a-InGaZnO$_4$ (low density, 4.75 g/cc), O atom (of a hydroxyl; neighbours In at 2.23 Å (which has 5 O), In at 2.26 Å (5 O), Zn at 2.37 Å (4 O); H at 0.966 Å; 0.97 Å from the defect) at interstitial H (charge +1; as a hydroxyl; nearest metals In at 2.7 Å, In at 2.8 Å, Zn at 2.9 Å, In at 3.2 Å and In at 3.6 Å)
functional: r2SCAN
remark: such values missed their lab check; a learned potential made the glass; includes a lasting rearrangement of the glass
¹⁷O NMR quadrupolar coupling parameter C_Q: -6.70 MHz
EFG asymmetry parameter η: 0.43